Q: What does PBEsol on HSE06 geometries give for vanadium (V, which isn't a vacancy) on B's site in BN in F-43m (charge 0, spin 1, about Td symmetry, nucleus: V with 4 N at 1.83 Å, part of the defect and with the most spin) (remark: transition-metal guests' couplings missed their lab check; the orbital term is left out, and may be large)?
A: The ⁵¹V anisotropic hyperfine coupling constant b (A∥ = A_iso + 2b) is 0.00 MHz.